Computed values

ωB97M-V without VV10//ωB97X-D3(BJ) gives gaseous SiOCl(OH) (name: chloro(hydroxo)oxosilicon) (remark: not checked against measurements) an isotropic static electronic polarizability of 6.52 Å3.
rev-vdW-DF2 on r2SCAN+rVV10 geometries gives the reaction Al-O + HF → Al-F + H-O of one molecule with one Al-O bond in Zr$_2$Al$_2$O$_7$ (amorphous) (at one 1.84 Å bond chosen for a low-energy saddle point, where the Al under attack has 5 O neighbours and the leaving O has 2 Al and 1 Zr, its other bonds lying at 99° and 106° to this one) (remark: the same calculation in r2SCAN+rVV10 missed its lab check on reaction energies; a learned potential made the glass; other bonds change too; the search is unsure in glasses with a metal; the molecule falls apart with no barrier; the attacked bond doesn't fully break) an energy change on reaction, starting from the free gas and the gas-free glass (negative when favoured) of -0.98 eV.
detailed balance with unit sticking on rev-vdW-DF2 gives Mo(C6H6)2 adsorbed on Mo(110) (remark: this method missed its lab check on binding energies) a log10 of the desorption rate constant in s⁻¹ at 200 °C of -5.7, a log10 of the desorption rate constant in s⁻¹ at 300 °C of -1.9 and a log10 of the desorption rate constant in s⁻¹ at 400 °C of 0.7.
r2SCAN predicts that a Ga atom (bonded to 4 O; 4.00 Å from the defect) at an O vacancy (charge 0; the missing O was bonded to 1 Ga and 3 Zn; nearest metals Zn at 1.5 Å, Ga at 1.7 Å, Zn at 1.8 Å, Zn at 2.5 Å and Ga at 3.3 Å) in amorphous gallium zinc oxide with an atomic Ga:Zn ratio of 1:1 (remark: such values missed their lab check; a learned potential made the glass; the sign means little, as η is near 1) has a C_Q (e²qQ/h) of ⁷¹Ga of -4.0 MHz and a quadrupole asymmetry parameter η of 0.93.